PBEsol predicts that Co2PdNi2 (R-3m) (+2% biaxial strain in the (0001) plane, other dimensions held) has a net magnetization of 1.03 μB per atom. PET-OMat-S (machine-learned potential) predicts that ordered Cd0.4Zn0.6S0.8Se0.2 (R3m, rhombohedral) has an elastic stiffness c44 of 18.27 GPa. PBE gives ZnMo3N (Pm-3m, cubic) a formation energy from the elements of -0.09 eV per atom. PBE predicts that ordered Sn0.5Si0.5C (P3m1, trigonal) (P3m1 order with 38% unlike pairs) has an electron effective mass m* of 0.39 m0. SevenNet-0 (machine-learned potential) gives WMo (R-3m) a formation energy from the elements of 0.10 eV per atom. PBEsol gives Zn2STe (P3m1) (-2.25% uniaxial strain along [1-100]) an a-axis length of 3.982 angstrom, a c of 19.94 angstrom, a density of 5.202 g/cm3, a mean nearest-neighbour (NN) spacing of 2.403 angstrom, a shortest S–neighbor distance in the first coordination shell of 2.300 angstrom and a distance from S to its farthest first-shell neighbor of 2.418 angstrom. PBEsol gives CrB-type NiHf a density of states within about 0.2 eV of the Fermi energy of 0.620 states/eV per atom and a mean carrier speed at the Fermi energy of 3.475 10⁵ m/s. PBEsol predicts that CoCaSi2O6 (C2/c, monoclinic) (-1% uniaxial strain along [010]) has a net magnetization of 0.30 μB per atom.